First-principles data

[r²SCAN+rVV10 with HSE06 band edges] ML GaS on a Ni(100) electrode (remark: this method failed a lab check: a barrier's change between two contacts, against spectra): electron barrier = 0.857 eV, hole barrier = 2.42 eV